Relaxed structures from a DFT study of WO2Cl2 adsorbed on Si-terminated tetragonal WSi2(112) precovered with 5.6 I per nm²

They can include metastable forms and reference structures, such as a clean host or a free molecule. Learned potentials proposed many of the starting structures, and made any amorphous part.

A slab (Cl2I7O2Si60W25), relaxed in rev-vdW-DF2 with the first 48 atoms held:
96
Lattice="12.8777 0 0 -3.2607 9.6582 0 0 0 27.5" pbc="T T F"
Si 3.079 3.092 6
Si 9.518 3.092 6
Si -0.154 6.311 6
Si 6.285 6.311 6
Si 3.051 9.531 6
Si 9.49 9.531 6
Si 5.51 2.3 6.67
Si 11.949 2.3 6.67
Si 2.276 5.519 6.67
Si 8.715 5.519 6.67
Si -0.957 8.739 6.67
Si 5.482 8.739 6.67
W 1.479 1.485 7.322
W 7.918 1.485 7.322
W 4.685 4.705 7.322
W 11.124 4.705 7.322
W 1.451 7.924 7.322
W 7.89 7.924 7.322
Si 3.887 0.671 7.973
Si 10.326 0.671 7.973
Si 0.654 3.89 7.973
Si 7.093 3.89 7.973
Si 3.86 7.109 7.973
Si 10.299 7.109 7.973
Si 3.085 3.098 8.643
Si 9.524 3.098 8.643
Si -0.148 6.317 8.643
Si 6.29 6.317 8.643
Si 3.057 9.537 8.643
Si 9.496 9.537 8.643
W 5.493 2.283 9.294
W 11.932 2.283 9.294
W 2.26 5.503 9.294
W 8.699 5.503 9.294
W -0.973 8.722 9.294
W 5.465 8.722 9.294
Si 1.462 1.468 9.946
Si 7.901 1.468 9.946
Si 4.668 4.688 9.946
Si 11.107 4.688 9.946
Si 1.435 7.907 9.946
Si 7.874 7.907 9.946
Si 3.893 0.676 10.616
Si 10.332 0.676 10.616
Si 0.66 3.896 10.616
Si 7.099 3.896 10.616
Si 3.866 7.115 10.616
Si 10.304 7.115 10.616
W 9.502 3.077 11.201
W 3.064 3.105 11.313
W -0.165 6.3 11.315
W 6.276 6.318 11.251
W 3.062 9.522 11.271
W 9.51 9.53 11.304
Si 5.503 2.316 11.876
Si 11.935 2.301 11.9
Si 8.679 5.492 11.939
Si 5.49 8.728 11.879
Si -0.977 8.723 12.037
Si 2.266 5.472 12.106
Si 11.042 4.644 12.518
Si 1.546 7.896 12.58
Si 7.898 1.49 12.681
Si 4.685 4.74 12.706
Si 1.536 1.519 12.769
Si 7.87 7.907 12.794
W 3.979 0.673 13.131
W 10.305 0.734 13.129
W 7.078 3.914 13.151
W 10.315 7.001 13.241
W 3.957 7.178 13.206
W 0.536 3.957 13.281
Si 12.592 0.061 13.79
Si 6.332 6.337 13.842
Si 3.335 2.929 13.908
Si -0.108 6.404 13.885
Si 3.074 9.509 13.861
Si 9.446 2.989 14.006
Si 5.862 2.155 14.516
Si 5.558 8.895 14.505
Si 11.814 2.359 14.627
O 9.462 5.904 14.841
Si 0.319 8.61 14.827
W 11.101 4.79 15.01
Si 8.14 4.816 15.215
Si 1.96 4.141 15.323
O 9.339 3.628 15.691
I 3.441 6.172 15.806
I -2.471 8.635 15.793
Cl 11.744 1.706 16.646
I 5.839 2.229 16.991
I 5.419 9.089 16.989
Cl -1.017 5.206 17.144
I 0.886 8.438 17.276
I 7.429 5.779 17.382
I 2.038 3.099 17.56

A slab (Cl2I7O2Si60W25), relaxed in rev-vdW-DF2 with the first 48 atoms held:
96
Lattice="12.8777 0 0 -3.2607 9.6582 0 0 0 27.5" pbc="T T F"
Si 3.079 3.092 6
Si 9.518 3.092 6
Si -0.154 6.311 6
Si 6.285 6.311 6
Si 3.051 9.531 6
Si 9.49 9.531 6
Si 5.51 2.3 6.67
Si 11.949 2.3 6.67
Si 2.276 5.519 6.67
Si 8.715 5.519 6.67
Si -0.957 8.739 6.67
Si 5.482 8.739 6.67
W 1.479 1.485 7.322
W 7.918 1.485 7.322
W 4.685 4.705 7.322
W 11.124 4.705 7.322
W 1.451 7.924 7.322
W 7.89 7.924 7.322
Si 3.887 0.671 7.973
Si 10.326 0.671 7.973
Si 0.654 3.89 7.973
Si 7.093 3.89 7.973
Si 3.86 7.109 7.973
Si 10.299 7.109 7.973
Si 3.085 3.098 8.643
Si 9.524 3.098 8.643
Si -0.148 6.317 8.643
Si 6.29 6.317 8.643
Si 3.057 9.537 8.643
Si 9.496 9.537 8.643
W 5.493 2.283 9.294
W 11.932 2.283 9.294
W 2.26 5.503 9.294
W 8.699 5.503 9.294
W -0.973 8.722 9.294
W 5.465 8.722 9.294
Si 1.462 1.468 9.946
Si 7.901 1.468 9.946
Si 4.668 4.688 9.946
Si 11.107 4.688 9.946
Si 1.435 7.907 9.946
Si 7.874 7.907 9.946
Si 3.893 0.676 10.616
Si 10.332 0.676 10.616
Si 0.66 3.896 10.616
Si 7.099 3.896 10.616
Si 3.866 7.115 10.616
Si 10.304 7.115 10.616
W 9.508 3.069 11.219
W 3.076 3.086 11.31
W -0.18 6.295 11.261
W 6.278 6.318 11.253
W 3.046 9.537 11.264
W 9.502 9.526 11.275
Si -0.969 8.754 11.848
Si 5.493 2.315 11.88
Si 11.956 2.265 11.869
Si 8.699 5.499 11.941
Si 5.49 8.729 11.877
Si 2.273 5.498 12.067
Si 11.06 4.644 12.57
Si 7.921 1.465 12.668
Si 4.694 4.754 12.748
Si 1.47 7.908 12.751
Si 7.925 7.919 12.752
Si 1.435 1.42 12.91
W 10.349 0.692 13.142
W 7.111 3.932 13.135
W 3.925 0.679 13.234
W 0.582 3.92 13.247
W 10.358 7.075 13.198
W 3.935 7.202 13.193
Si -0.056 6.317 13.832
Si 6.333 6.349 13.837
Si 3.086 9.52 13.836
Si 3.27 3.015 13.863
Si 9.442 2.936 13.963
Si 9.417 9.398 14.154
Si -0.869 8.585 14.293
Si 11.857 2.301 14.407
Si 5.975 2.171 14.508
Si 5.661 8.78 14.501
O 9.637 6.006 14.883
W 11.201 4.671 15.084
Si 8.244 4.979 15.108
Si 1.926 4.244 15.326
O 9.389 3.713 15.579
I 3.159 6.431 15.804
I 0.353 9.591 16.191
Cl 11.819 2.679 16.578
I 9.367 8.984 16.718
Cl -0.724 5.95 16.841
I 5.992 2.242 17.018
I 5.397 9.076 16.97
I 7.393 5.712 17.317
I 2.149 3.369 17.641

A slab (Cl2I7O2Si60W25), relaxed in rev-vdW-DF2 with the first 48 atoms held:
96
Lattice="12.8777 0 0 -3.2607 9.6582 0 0 0 27.5" pbc="T T F"
Si 3.079 3.092 6
Si 9.518 3.092 6
Si -0.154 6.311 6
Si 6.285 6.311 6
Si 3.051 9.531 6
Si 9.49 9.531 6
Si 5.51 2.3 6.67
Si 11.949 2.3 6.67
Si 2.276 5.519 6.67
Si 8.715 5.519 6.67
Si -0.957 8.739 6.67
Si 5.482 8.739 6.67
W 1.479 1.485 7.322
W 7.918 1.485 7.322
W 4.685 4.705 7.322
W 11.124 4.705 7.322
W 1.451 7.924 7.322
W 7.89 7.924 7.322
Si 3.887 0.671 7.973
Si 10.326 0.671 7.973
Si 0.654 3.89 7.973
Si 7.093 3.89 7.973
Si 3.86 7.109 7.973
Si 10.299 7.109 7.973
Si 3.085 3.098 8.643
Si 9.524 3.098 8.643
Si -0.148 6.317 8.643
Si 6.29 6.317 8.643
Si 3.057 9.537 8.643
Si 9.496 9.537 8.643
W 5.493 2.283 9.294
W 11.932 2.283 9.294
W 2.26 5.503 9.294
W 8.699 5.503 9.294
W -0.973 8.722 9.294
W 5.465 8.722 9.294
Si 1.462 1.468 9.946
Si 7.901 1.468 9.946
Si 4.668 4.688 9.946
Si 11.107 4.688 9.946
Si 1.435 7.907 9.946
Si 7.874 7.907 9.946
Si 3.893 0.676 10.616
Si 10.332 0.676 10.616
Si 0.66 3.896 10.616
Si 7.099 3.896 10.616
Si 3.866 7.115 10.616
Si 10.304 7.115 10.616
W 9.502 3.077 11.201
W 3.064 3.105 11.313
W -0.165 6.3 11.315
W 6.277 6.318 11.251
W 3.062 9.522 11.271
W 9.511 9.53 11.304
Si 5.503 2.316 11.876
Si 11.936 2.301 11.9
Si 8.679 5.491 11.939
Si 5.49 8.729 11.879
Si -0.978 8.723 12.037
Si 2.266 5.472 12.107
Si 11.041 4.644 12.518
Si 1.546 7.896 12.58
Si 7.899 1.489 12.682
Si 4.685 4.74 12.706
Si 1.537 1.52 12.77
Si 7.871 7.907 12.792
W 3.978 0.673 13.13
W 10.306 0.733 13.129
W 7.079 3.914 13.151
W 10.314 7 13.241
W 3.956 7.178 13.206
W 0.536 3.958 13.281
Si 12.594 0.065 13.79
Si 6.332 6.337 13.842
Si 3.34 2.928 13.909
Si -0.107 6.404 13.885
Si 3.075 9.508 13.861
Si 9.447 2.989 14.005
Si 5.866 2.151 14.517
Si 5.57 8.883 14.504
Si 11.815 2.359 14.627
O 9.461 5.904 14.841
Si 0.321 8.609 14.827
W 11.101 4.789 15.01
Si 8.141 4.816 15.216
Si 1.962 4.139 15.322
O 9.341 3.627 15.692
I 3.441 6.172 15.806
I -2.472 8.634 15.792
Cl 11.743 1.704 16.646
I 5.842 2.226 16.991
I 5.424 9.085 16.987
Cl -1.017 5.202 17.144
I 0.884 8.438 17.277
I 7.43 5.775 17.384
I 2.04 3.097 17.559

A slab (Cl2I7O2Si60W25), relaxed in rev-vdW-DF2 with the first 48 atoms held:
96
Lattice="12.8777 0 0 -3.2607 9.6582 0 0 0 27.5" pbc="T T F"
Si 3.079 3.092 6
Si 9.518 3.092 6
Si -0.154 6.311 6
Si 6.285 6.311 6
Si 3.051 9.531 6
Si 9.49 9.531 6
Si 5.51 2.3 6.67
Si 11.949 2.3 6.67
Si 2.276 5.519 6.67
Si 8.715 5.519 6.67
Si -0.957 8.739 6.67
Si 5.482 8.739 6.67
W 1.479 1.485 7.322
W 7.918 1.485 7.322
W 4.685 4.705 7.322
W 11.124 4.705 7.322
W 1.451 7.924 7.322
W 7.89 7.924 7.322
Si 3.887 0.671 7.973
Si 10.326 0.671 7.973
Si 0.654 3.89 7.973
Si 7.093 3.89 7.973
Si 3.86 7.109 7.973
Si 10.299 7.109 7.973
Si 3.085 3.098 8.643
Si 9.524 3.098 8.643
Si -0.148 6.317 8.643
Si 6.29 6.317 8.643
Si 3.057 9.537 8.643
Si 9.496 9.537 8.643
W 5.493 2.283 9.294
W 11.932 2.283 9.294
W 2.26 5.503 9.294
W 8.699 5.503 9.294
W -0.973 8.722 9.294
W 5.465 8.722 9.294
Si 1.462 1.468 9.946
Si 7.901 1.468 9.946
Si 4.668 4.688 9.946
Si 11.107 4.688 9.946
Si 1.435 7.907 9.946
Si 7.874 7.907 9.946
Si 3.893 0.676 10.616
Si 10.332 0.676 10.616
Si 0.66 3.896 10.616
Si 7.099 3.896 10.616
Si 3.866 7.115 10.616
Si 10.304 7.115 10.616
W 3.089 3.069 11.27
W 9.504 3.101 11.273
W -0.164 6.321 11.276
W 6.281 6.302 11.29
W 3.037 9.534 11.256
W 9.501 9.504 11.289
Si 5.449 2.334 11.883
Si 11.961 2.287 11.882
Si 2.297 5.487 11.897
Si 8.697 5.522 11.875
Si -0.975 8.737 11.907
Si 5.437 8.705 12.101
Si 8.042 1.42 12.582
Si 1.487 7.931 12.552
Si 1.473 1.422 12.74
Si 11.136 4.675 12.695
Si 7.873 7.95 12.726
Si 4.692 4.659 12.848
W 0.677 3.893 13.114
W 10.417 0.745 13.182
W 7.141 3.924 13.214
W 3.807 7.097 13.245
W 10.326 7.121 13.25
W 3.911 0.617 13.267
Si 9.612 3.059 13.84
Si 6.432 6.274 13.828
Si 3.013 3.148 13.857
Si -0.089 6.159 13.871
Si 9.492 9.509 13.894
Si 6.204 1.6 14.048
Si 8.977 5.285 14.435
Si -0.62 2.221 14.513
Si -0.509 8.391 14.477
Si 2.673 8.986 14.499
Si 2.406 5.409 14.566
Si 5.106 7.481 15.333
I 9.39 0.135 15.721
W 10.314 7.147 15.843
I 3.181 1.632 15.909
I 6.667 3.208 16.036
O 8.992 5.696 16.045
O -1.048 8.333 16.069
Cl -1.128 5.562 16.672
I -0.732 2.216 17.032
I 2.283 5.034 17.037
I 2.428 8.886 17.05
Cl 8.982 8.443 17.133
I 5.735 6.569 17.568

A slab (Cl2I7O2Si60W25), relaxed in rev-vdW-DF2 with the first 48 atoms held:
96
Lattice="12.8777 0 0 -3.2607 9.6582 0 0 0 27.5" pbc="T T F"
Si 3.079 3.092 6
Si 9.518 3.092 6
Si -0.154 6.311 6
Si 6.285 6.311 6
Si 3.051 9.531 6
Si 9.49 9.531 6
Si 5.51 2.3 6.67
Si 11.949 2.3 6.67
Si 2.276 5.519 6.67
Si 8.715 5.519 6.67
Si -0.957 8.739 6.67
Si 5.482 8.739 6.67
W 1.479 1.485 7.322
W 7.918 1.485 7.322
W 4.685 4.705 7.322
W 11.124 4.705 7.322
W 1.451 7.924 7.322
W 7.89 7.924 7.322
Si 3.887 0.671 7.973
Si 10.326 0.671 7.973
Si 0.654 3.89 7.973
Si 7.093 3.89 7.973
Si 3.86 7.109 7.973
Si 10.299 7.109 7.973
Si 3.085 3.098 8.643
Si 9.524 3.098 8.643
Si -0.148 6.317 8.643
Si 6.29 6.317 8.643
Si 3.057 9.537 8.643
Si 9.496 9.537 8.643
W 5.493 2.283 9.294
W 11.932 2.283 9.294
W 2.26 5.503 9.294
W 8.699 5.503 9.294
W -0.973 8.722 9.294
W 5.465 8.722 9.294
Si 1.462 1.468 9.946
Si 7.901 1.468 9.946
Si 4.668 4.688 9.946
Si 11.107 4.688 9.946
Si 1.435 7.907 9.946
Si 7.874 7.907 9.946
Si 3.893 0.676 10.616
Si 10.332 0.676 10.616
Si 0.66 3.896 10.616
Si 7.099 3.896 10.616
Si 3.866 7.115 10.616
Si 10.304 7.115 10.616
W 3.083 3.09 11.271
W 9.52 3.101 11.25
W -0.162 6.319 11.287
W 6.284 6.317 11.257
W 3.057 9.53 11.267
W 9.495 9.53 11.277
Si 5.518 2.294 11.875
Si 11.931 2.306 11.882
Si 2.28 5.531 11.886
Si 8.719 5.522 11.883
Si 5.49 8.737 11.88
Si -0.965 8.714 11.993
Si 1.449 1.505 12.604
Si 4.681 4.683 12.729
Si 7.898 1.456 12.761
Si 11.086 4.676 12.803
Si 7.849 7.899 12.762
Si 1.455 7.959 12.793
W 0.683 3.879 13.137
W 7.109 3.904 13.132
W 3.924 0.739 13.167
W 10.365 0.699 13.155
W 3.894 7.133 13.152
W 10.246 7.103 13.181
Si 0.092 6.17 13.829
Si 3.052 3.072 13.871
Si 9.431 3.075 13.865
Si 6.195 6.29 13.868
Si 3.019 9.507 13.899
Si 9.453 9.486 13.899
Si 5.6 2.362 14.494
Si 11.822 2.528 14.493
Si 2.53 5.413 14.519
Si 8.502 5.722 14.491
Si 5.464 8.908 14.501
Si 2.089 0.256 14.767
I -1.29 7.033 15.764
I 11.255 2.924 16.925
I 5.658 2.49 16.966
I 2.387 5.248 17.025
I 8.268 5.824 16.993
I 5.452 8.9 16.988
I 1.778 1.049 17.113
O 1.67 8.719 17.283
W 1.45 8.48 18.965
Cl -0.391 7.222 19.352
O 4.443 0.369 19.639
Cl 3.33 7.682 19.919

A slab (Cl2I7O2Si60W25), relaxed in rev-vdW-DF2 with the first 48 atoms held:
96
Lattice="12.8777 0 0 -3.2607 9.6582 0 0 0 27.5" pbc="T T F"
Si 3.079 3.092 6
Si 9.518 3.092 6
Si -0.154 6.311 6
Si 6.285 6.311 6
Si 3.051 9.531 6
Si 9.49 9.531 6
Si 5.51 2.3 6.67
Si 11.949 2.3 6.67
Si 2.276 5.519 6.67
Si 8.715 5.519 6.67
Si -0.957 8.739 6.67
Si 5.482 8.739 6.67
W 1.479 1.485 7.322
W 7.918 1.485 7.322
W 4.685 4.705 7.322
W 11.124 4.705 7.322
W 1.451 7.924 7.322
W 7.89 7.924 7.322
Si 3.887 0.671 7.973
Si 10.326 0.671 7.973
Si 0.654 3.89 7.973
Si 7.093 3.89 7.973
Si 3.86 7.109 7.973
Si 10.299 7.109 7.973
Si 3.085 3.098 8.643
Si 9.524 3.098 8.643
Si -0.148 6.317 8.643
Si 6.29 6.317 8.643
Si 3.057 9.537 8.643
Si 9.496 9.537 8.643
W 5.493 2.283 9.294
W 11.932 2.283 9.294
W 2.26 5.503 9.294
W 8.699 5.503 9.294
W -0.973 8.722 9.294
W 5.465 8.722 9.294
Si 1.462 1.468 9.946
Si 7.901 1.468 9.946
Si 4.668 4.688 9.946
Si 11.107 4.688 9.946
Si 1.435 7.907 9.946
Si 7.874 7.907 9.946
Si 3.893 0.676 10.616
Si 10.332 0.676 10.616
Si 0.66 3.896 10.616
Si 7.099 3.896 10.616
Si 3.866 7.115 10.616
Si 10.304 7.115 10.616
W 9.51 3.074 11.23
W 3.07 3.092 11.311
W -0.191 6.289 11.251
W 6.275 6.316 11.254
W 3.047 9.533 11.264
W 9.503 9.523 11.269
Si 5.485 2.308 11.885
Si 11.94 2.263 11.88
Si 8.688 5.499 11.94
Si -0.895 8.683 11.86
Si 5.49 8.73 11.879
Si 2.256 5.525 12.069
Si 11.057 4.669 12.584
Si 7.912 1.472 12.671
Si 1.447 1.568 12.701
Si 7.916 7.916 12.692
Si 4.689 4.769 12.751
Si 1.45 7.899 12.826
W 7.098 3.923 13.136
W 3.942 0.692 13.217
W 10.351 0.699 13.17
W 0.568 3.94 13.242
W 10.323 7.082 13.226
W 3.938 7.206 13.191
Si -0.093 6.393 13.844
Si 6.331 6.371 13.843
Si 3.085 9.538 13.826
Si 3.305 3.033 13.881
Si 9.429 2.947 13.979
Si -1.504 9.22 14.115
Si 11.856 2.363 14.418
Si 9.063 9.256 14.441
Si 5.916 2.187 14.52
Si 5.572 8.852 14.51
O 9.591 6.011 14.881
W 11.176 4.721 15.116
Si 8.197 4.97 15.113
Si 1.919 4.264 15.307
O 9.378 3.729 15.588
I 3.128 6.462 15.803
I 0.166 9.49 15.995
Cl 11.804 2.698 16.589
Cl -0.796 5.95 16.916
I 9.209 8.912 16.945
I 5.902 2.135 17.016
I 5.333 9.071 16.987
I 7.287 5.621 17.319
I 2.141 3.369 17.613

A slab (Cl2I7O2Si60W25), relaxed in rev-vdW-DF2 with the first 48 atoms held:
96
Lattice="12.8777 0 0 -3.2607 9.6582 0 0 0 30" pbc="T T F"
Si 3.079 3.092 6
Si 9.518 3.092 6
Si -0.154 6.311 6
Si 6.285 6.311 6
Si 3.051 9.531 6
Si 9.49 9.531 6
Si 5.51 2.3 6.67
Si 11.949 2.3 6.67
Si 2.276 5.519 6.67
Si 8.715 5.519 6.67
Si -0.957 8.739 6.67
Si 5.482 8.739 6.67
W 1.479 1.485 7.321
W 7.918 1.485 7.321
W 4.685 4.705 7.321
W 11.124 4.705 7.321
W 1.451 7.924 7.321
W 7.89 7.924 7.321
Si 3.887 0.671 7.973
Si 10.326 0.671 7.973
Si 0.654 3.89 7.973
Si 7.093 3.89 7.973
Si 3.86 7.109 7.973
Si 10.299 7.109 7.973
Si 3.085 3.098 8.643
Si 9.524 3.098 8.643
Si -0.148 6.317 8.643
Si 6.29 6.317 8.643
Si 3.057 9.537 8.643
Si 9.496 9.537 8.643
W 5.493 2.283 9.294
W 11.932 2.283 9.294
W 2.26 5.503 9.294
W 8.699 5.503 9.294
W -0.973 8.722 9.294
W 5.465 8.722 9.294
Si 1.462 1.468 9.946
Si 7.901 1.468 9.946
Si 4.668 4.688 9.946
Si 11.107 4.688 9.946
Si 1.435 7.907 9.946
Si 7.874 7.907 9.946
Si 3.893 0.676 10.616
Si 10.332 0.676 10.616
Si 0.66 3.896 10.616
Si 7.099 3.896 10.616
Si 3.866 7.115 10.616
Si 10.304 7.115 10.616
W 3.052 9.541 11.247
W 3.079 3.093 11.271
W 9.51 3.09 11.252
W -0.141 6.307 11.255
W 6.295 6.314 11.255
W 9.488 9.534 11.293
Si 5.511 2.297 11.873
Si 2.273 5.521 11.871
Si 8.719 5.513 11.868
Si -0.947 8.739 11.877
Si 5.5 8.744 11.875
Si 11.931 2.299 12.03
Si 7.894 1.473 12.75
Si 1.45 7.887 12.734
Si 1.489 1.516 12.775
Si 4.673 4.693 12.753
Si 7.881 7.907 12.816
Si 11.094 4.608 12.859
W 3.887 7.14 13.124
W 10.335 7.07 13.132
W 3.93 0.688 13.174
W 10.271 0.685 13.175
W 7.108 3.922 13.175
W 0.734 3.954 13.219
Si -0.184 6.246 13.844
Si -3.031 9.36 13.834
Si 2.997 9.491 13.838
Si 3.106 3.068 13.894
Si 9.485 3.066 13.907
Si 6.236 6.309 13.862
Si 5.561 2.34 14.361
Si 2.511 5.493 14.459
Si 8.703 5.612 14.477
Si -0.623 8.524 14.532
Si 5.306 8.953 14.486
Si 0.185 3.189 15.506
I 11.614 0.694 15.666
I 2.745 5.907 16.905
I 8.107 6.015 16.921
I 1.926 2.229 17.043
I -0.663 8.227 17.021
I 5.053 9.225 16.989
I 11.428 4.234 17.066
Cl 5.625 2.732 18.176
O 8.389 3.275 19.773
W 6.901 2.47 20.019
O 7.265 0.809 20.21
Cl 5.951 3.239 21.914

A slab (I7Si60W24), relaxed in rev-vdW-DF2 with the first 48 atoms held:
91
Lattice="12.8777 0 0 -3.2607 9.6582 0 0 0 27.5" pbc="T T F"
Si 3.079 3.092 6
Si 9.518 3.092 6
Si -0.154 6.311 6
Si 6.285 6.311 6
Si 3.051 9.531 6
Si 9.49 9.531 6
Si 5.51 2.3 6.67
Si 11.949 2.3 6.67
Si 2.276 5.519 6.67
Si 8.715 5.519 6.67
Si -0.957 8.739 6.67
Si 5.482 8.739 6.67
W 1.479 1.485 7.322
W 7.918 1.485 7.322
W 4.685 4.705 7.322
W 11.124 4.705 7.322
W 1.451 7.924 7.322
W 7.89 7.924 7.322
Si 3.887 0.671 7.973
Si 10.326 0.671 7.973
Si 0.654 3.89 7.973
Si 7.093 3.89 7.973
Si 3.86 7.109 7.973
Si 10.299 7.109 7.973
Si 3.085 3.098 8.643
Si 9.524 3.098 8.643
Si -0.148 6.317 8.643
Si 6.29 6.317 8.643
Si 3.057 9.537 8.643
Si 9.496 9.537 8.643
W 5.493 2.283 9.294
W 11.932 2.283 9.294
W 2.26 5.503 9.294
W 8.699 5.503 9.294
W -0.973 8.722 9.294
W 5.465 8.722 9.294
Si 1.462 1.468 9.946
Si 7.901 1.468 9.946
Si 4.668 4.688 9.946
Si 11.107 4.688 9.946
Si 1.435 7.907 9.946
Si 7.874 7.907 9.946
Si 3.893 0.676 10.616
Si 10.332 0.676 10.616
Si 0.66 3.896 10.616
Si 7.099 3.896 10.616
Si 3.866 7.115 10.616
Si 10.304 7.115 10.616
W 9.517 3.094 11.249
W -0.153 6.306 11.248
W 3.07 3.098 11.289
W 6.282 6.317 11.261
W 3.061 9.529 11.251
W 9.498 9.533 11.265
Si 5.508 2.314 11.871
Si 11.952 2.286 11.887
Si 8.72 5.518 11.868
Si -0.954 8.746 11.875
Si 5.475 8.734 11.879
Si 2.263 5.5 12.06
Si 7.91 1.461 12.742
Si 1.476 1.452 12.822
Si 4.679 4.722 12.75
Si 11.075 4.68 12.787
Si 1.445 7.874 12.77
Si 7.877 7.906 12.769
W 3.924 0.668 13.137
W 10.345 0.693 13.129
W 7.124 3.909 13.138
W 10.313 7.128 13.132
W 0.611 3.883 13.204
W 3.936 7.189 13.203
Si 3.033 9.502 13.833
Si 3.239 2.987 13.868
Si 9.455 3.063 13.858
Si -0.19 6.262 13.851
Si 6.295 6.269 13.856
Si 9.463 9.488 13.879
Si 5.803 2.166 14.491
Si 11.832 2.406 14.503
Si 8.731 5.616 14.479
Si -0.773 8.627 14.472
Si 5.645 8.774 14.482
Si 1.828 4.269 15.294
I 3.135 6.406 15.817
I 11.26 2.397 16.945
I 5.893 2.181 16.978
I 8.717 5.693 16.965
I -0.721 8.607 16.974
I 5.658 8.747 16.986
I 2.029 3.241 17.524
